[r²SCAN] Mn2B2H (space group I41/amd): bulk elastic modulus = 203 GPa
[r2SCAN+rVV10] KBaBiCdO6 (space group F-43m, no. 216): plasma frequency ωp along a = 2.16 eV, ħω_p,b = 2.16 eV, intraband plasma frequency for c-axis polarisation = 2.16 eV, maximum directional plasma frequency ωp,max = 2.16 eV
[r²SCAN] TiMo2C2 (space group P-3m1), (10-13) surface: vacuum work function = 4.01 eV
[r²SCAN] Hf2InP(10-10) slab (space group P63/mmc, no. 194): surface energy σ = 1.22 J/m^2
[r2SCAN+rVV10] rock salt calcium selenide (space group Fm-3m, no. 225): net spin moment = 0.00 μB per atom
[HSE] MgNbO3 (space group R3c, no. 161): calculated VBM–CBM gap = 1.04 eV
[HSE] CaLaBC2 (space group I4mm): calculated direct gap Eg^dir = 0.26 eV
[r2SCAN+rVV10] MgAs2Te4 (space group R-3m, no. 166): bulk elastic modulus = 36 GPa